Q: What does RPBE//rev-vdW-DF2 give for cyclo[CCHCHCHCH] adsorbed on Si-terminated C49-TiSi2(021) (axes a < c < b) (remark: the same calculation in rev-vdW-DF2 missed its lab check)?
A: The ΔE_form (ref. CH₄(g) and H₂(g)) is 7.26 eV.

Q: What does HSE06 hybrid DFT give for vacant O site in amorphous Ga–Zn oxide (Ga:Zn = 2:1) (mean over 17 sites with 2 Ga + 1 Zn around the O site, Fermi level at the conduction band minimum, against ½O2) (remark: a learned potential made the glass; not checked against measurements)?
A: The defect formation energy, q = +2 is 4.71 eV and the defect formation energy, q = 0 is 3.73 eV.

Q: What does r²SCAN+rVV10//rev-vdW-DF2 give for CH₃CH/Rh(211) (remark: the same calculation in rev-vdW-DF2 missed its lab check; the slab's lower magnetic state isn't used)?
A: The ΔE_form (ref. CH₄(g) and H₂(g)) is 1.01 eV.

Task: estimate the r²SCAN+rVV10//rev-vdW-DF2 result for Co(CH₂CHCH)/Co(0001) (remark: the same calculation in rev-vdW-DF2 missed its lab check).
Answer: formation energy, ΔE_form, using solid Co, CH₄ gas and H₂ gas as references 3.66 eV